Calculated properties

ordered GaP$_{0.6}$Sb$_{0.4}$ (R3m) / DFT-PBEsol / formation energy: -0.22 eV per atom
ScAg$_{2}$NaCl$_{6}$ (R$\bar{3}$), ε_[1$\bar{1}$00] = -1%, uniaxial / hybrid DFT (HSE06) (remark: doubtful: the cell may not be fully relaxed) / calculated band-gap energy: 4.63 eV
AlLa$_{2}$Si$_{2}$ (Immm) / DFT-PBEsol / B$_{0}$: 76 GPa
monoclinic RbCsAg3AuSb2 (Cm) / DFT (r2SCAN) (remark: doubtful) / average high-frequency dielectric constant: 9.632 / direction-averaged n(0): 3.103
CdCu$_{4}$Sc (F$\bar{4}$3m), with the lattice vectors of ScCu$_{4}$In / hybrid DFT (HSE06) (remark: without LO-TO splitting) / highest optical phonon frequency at Γ: 285 cm⁻¹
CuPt-ordered GaSb$_{0.5}$As$_{0.5}$ (R3m), (1,1) superlattice / BLYP / volume per atom: 29.1 Å³/atom
Mo2AlC (R-3m) / SOGGA11 / wavenumber of the lowest-lying optical phonon at the Brillouin zone centre (negative if imaginary): 120.4 cm⁻¹
tetragonal Cs2TaOBr5 (I4mm) / DFT-PBEsol / volume per atom: 33.2 Å³/atom
AlAgNi (Cmcm) / DFT (r2SCAN) (remark: doubtful: it relaxed to a cell whose proportions differ from the given one's by over 8%) / calculated band-gap energy: 0.00 eV
D022 Al$_{3}$Nb (I4/mmm), (110) biaxial strain, ε = -0.8% / DFT-PBEsol / volume per atom: 15.4 Å³/atom
ordered Sn$_{0.25}$Si$_{0.75}$ (R3m) / SCAN / calculated lowest direct bandgap: 0.350 eV
TiAl2Si (I4/mmm) / TM / electronic DOS in a window of about ±0.2 eV centered on the Fermi energy: 0.443 states/eV per atom / average electron speed at the Fermi level: 3.869 10⁵ m/s / intraband plasma frequency ω$_{p}$ (isotropic average): 3.747 eV / in-plane Drude plasma frequency: 3.684 eV / ħω_p,c: 3.871 eV / direction-averaged ρλ: 15.28 10⁻¹⁶ Ω m²
A15 Ta$_{3}$Ge / DFT (r2SCAN) / formation energy: -0.19 eV per atom
ZnCuNi$_{2}$ (C2/m), with the lattice vectors of Ir$_{2}$CuZn / DFT-PBEsol / wavenumber of the lowest-lying optical phonon at the Brillouin zone centre (negative if imaginary): 106.5 cm⁻¹
MoNaLiS$_{4}$ (I$\bar{4}$) / r²SCAN50 / calculated lowest direct bandgap: 5.035 eV
Zr4GeSi (I422), -4.5% biaxial strain in the (100) plane / hybrid DFT (HSE06) / calculated band-gap energy: 0.00 eV
Ga$_{2}$MgSe$_{3}$Te (P1) / hybrid DFT (HSE06) / calculated band-gap energy: 2.57 eV
MgZn5Se4Te2 (P31m) / hybrid DFT (HSE06) / calculated band-gap energy: 2.30 eV
Na2TeO4 (I-42m) / SevenNet-0+D3(BJ) (machine-learned potential) / elastic stiffness constant C$_{44}$: 4.64 GPa / Poisson's ratio (Voigt–Reuss–Hill average): 0.398 / polycrystalline longitudinal sound velocity: 3.081 km s⁻¹ / aggregate shear-wave velocity V$_{S}$: 1.267 km s⁻¹ / Debye temperature from elastic constants: 160.0 K
GaSCl (P2$_{1}$/m) / PBEsol+D3(BJ) / calculated band-gap energy: 2.70 eV
ZrSrO$_{3}$ (Pnma) / DFT (r2SCAN) / formation energy: -3.60 eV per atom [experiment: formation enthalpy = -422.6 kcal/mol (298 K)]
NiMgO$_{2}$ (Pmmm), ε_[001] = -3%, uniaxial / DD-RSH-CAM / net magnetic moment μ: 0.00 μB per atom
Sn$_{2}$Sr$_{4}$TeSe$_{5}$ (C2/m) / AK13 / conduction-band effective mass: 0.54 m_e
KCN (Pmmn), +6.75% shear strain between [001] and [100] / PET-OMat-S+D3(BJ) (machine-learned potential) / E$_{strained}$ − E$_{unstrained}$: 2.214 meV atom⁻¹ / shear stress: 0.581 GPa
AlIn$_{2}$YN$_{4}$ (I$\bar{4}$) / DFT (LDA) / conduction-band effective mass: 0.27 m_e
In$_{2}$AgSbS$_{2}$ (I$\bar{4}$m2) / SOGGA11-X / calculated band-gap energy: 1.77 eV
AlB2-type YB$_{2}$ / r²SCAN+D3(BJ)-ATM / electronic DOS in a window of about ±0.4 eV centered on the Fermi energy: 0.296 states/eV per atom / intraband plasma frequency ω$_{p}$ (isotropic average): 5.231 eV / in-plane Drude plasma frequency: 5.430 eV / ħω_p,c: 4.810 eV / direction-averaged ρλ: 12.16 10⁻¹⁶ Ω m² / ρ$_{0λ}$ within the basal plane: 11.10 10⁻¹⁶ Ω m²
MgBe2ZnSeS3 (Cm) / DFT (r2SCAN) / mass density: 3.205 g/cm³ / mean nearest-neighbour distance: 2.223 Å / unit-cell parameter a: 7.352 Å / lattice constant b: 7.403 Å / c lattice constant: 5.385 Å / ∠(a, c) of the conventional cell: 90.28 degrees
Al$_{2}$GaInN$_{4}$ (P3m1) / DFT (r2SCAN) / volume per atom: 11.9 Å³/atom
V$_{2}$TiN (P4/nmm) / SevenNet-l3i5 (machine-learned potential) / volume per atom: 11.8 Å³/atom
AgSbSe$_{2}$ (Pnma), with the lattice vectors of AgSbS$_{2}$ / DFT (r2SCAN) (remark: without LO-TO splitting) / highest optical phonon frequency at Γ: 249 cm⁻¹
beta-Ge$_{3}$N$_{4}$ (P6$_{3}$/m), shear strain of +1.2% between the [1$\bar{1}$00] and [11$\bar{2}$0] directions / MACE-MPA-0 (machine-learned potential) / E$_{strained}$ − E$_{unstrained}$: 0.260 meV atom⁻¹ / shear stress: 0.557 GPa